ZnCu2Y2 (#71)
functional: r2SCAN+rVV10
shear modulus μ: 27 GPa
Young's modulus: 72 GPa

Y4AlSe2 (R-3m)
functional: DFT (r2SCAN)
density ρ: 4.83 g/cc
decomposition energy ΔEd (compound minus competing phases): 100 meV atom⁻¹
cohesion energy: 4.81 eV/atom
DOS at EF: 0.36 per eV per atom

InNb4C2 (#63)
functional: DFT (r2SCAN)
magnetic moment per atom: 0.00 μ_B/atom

RuB (ruthenium monoboride) (#187), (10-11) face
functional: r2SCAN+rVV10
E_surf: 3.39 J m-2

MnCa2F6 (#136), (110) face
functional: r2SCAN+U
E_surf: 0.56 J m-2

PbBaOTe (#12)
functional: r2SCAN+rVV10
magnetic moment per atom: 0.00 μ_B/atom

ZnMgTe2 (#115)
functional: the study of doping limits (r2SCAN, against HSE06's band edges)
n-type doping limit below the conduction band minimum: 0.17 eV
p-type pinning level E_pin − E_VBM: -0.08 eV

YIrAl (Pnma), (112) surface
functional: DFT (r2SCAN)
electron work function: 3.68 eV